With ωB97M-V//ωB97X-D3(BJ), we obtain for gas-phase fragmentation of the InFI2⁻ anion to InFI⁻ and atomic iodine (remark: not checked against measurements) a reaction energy for dissociation at 0 K of 1.68 eV.